DFT results

amorphous InGaZnO<sub>4</sub> cooled from the melt at 3 K/ps, O atom (bonded to 2 In and 2 Zn; 2.96 Å from the defect) at interstitial H (charge +1; as a hydroxyl; nearest metals Zn at 2.4 Å, In at 2.6 Å, In at 2.7 Å, In at 2.8 Å and In at 2.8 Å) by HSE06 on r²SCAN geometries (remark: such values missed their lab check; a learned potential made the glass) → ¹⁷O quadrupolar coupling constant C_Q -2.90 MHz
amorphous ternary oxide containing indium and gallium in a mole ratio of 2 to 1, O atom (bonded to 1 In and 2 Ga; 2.89 Å from the defect) at an O vacancy (charge +2; the missing O was bonded to 1 In and 2 Ga; nearest metals Ga at 2.1 Å, In at 2.4 Å, Ga at 2.6 Å, In at 3.3 Å and In at 3.3 Å) by HSE06 on r²SCAN geometries (remark: such values missed their lab check; a learned potential made the glass; the sign means little, as η is near 1) → ¹⁷O quadrupolar coupling constant C_Q 4.68 MHz
amorphous In-Ga-Zn-O (In:Ga:Zn = 2:1:1), O atom (bonded to 3 In and 1 Ga; 3.57 Å from the defect) at interstitial H (charge +1; as a hydroxyl; nearest metals Ga at 2.4 Å, In at 2.7 Å, In at 2.8 Å, Ga at 2.9 Å and Zn at 3.0 Å) by LAK on r²SCAN geometries (remark: such values missed their lab check; a learned potential made the glass) → ¹⁷O quadrupolar coupling constant C_Q 3.79 MHz
amorphous In-Ga-Zn oxide (In:Ga:Zn = 1:2:1), O atom (bonded to 2 Ga; 2.74 Å from the defect) at an O vacancy (charge +2; the missing O was bonded to 3 Ga; nearest metals Ga at 2.5 Å, Ga at 2.6 Å, Ga at 2.8 Å, Zn at 3.5 Å and Ga at 3.6 Å) by r2SCAN meta-GGA (remark: such values missed their lab check; a learned potential made the glass; includes a lasting rearrangement of the glass) → ¹⁷O quadrupolar coupling constant C_Q -6.71 MHz, η<sub>Q</sub> 0.37